Computed values

| compound | symmetry | functional | cell volume per atom [Å^3/atom] |
|---|---|---|---|
| Fe₂Ni | Fd3̄m | WC | 11 |
| ordered Cd₀.₂Zn₀.₈Se | I4̄m2 | GGA-PBE | 25 |